DFT results

rev-vdW-DF2 run on MoHCp(CO)3 adsorbed on Mo(110) precovered with 9.1 NH per nm², 1.75 nm² cell (remark: an adsorbed state may be short-lived; it may split as it lands; the layer has a lower arrangement that the search missed) finished: largest C-O bond length inside the adsorbate = 1.30 Å, d(Mo–H) in the adsorbate = 1.96 Å
r2SCAN+rVV10 run on single Co adatom on Ru(0001) with Mo in a quarter of its top layer (remark: this method missed its lab check on metal adatoms; the added element's arrangement is assumed) finished: ΔE_ads from the free atom (negative = exothermic) = -4.171 eV
r2SCAN run on an extra Ir atom in amorphous La2O3, charge 0, mean over cells' lowest sites (remark: this method missed its lab check; a learned potential made the glass; charge or spin leaves the guest in some cells) finished: separation of the iridium atom from its closest neighbor = 1.98 Å
DD-RSH-CAM run on GaP, Er on the Ga site (remark: this charge state isn't settled) finished: shortest Er–P separation, defect charge +1 = 2.60 Å, off-centre displacement of the Er atom at charge +1 = 0.57 Å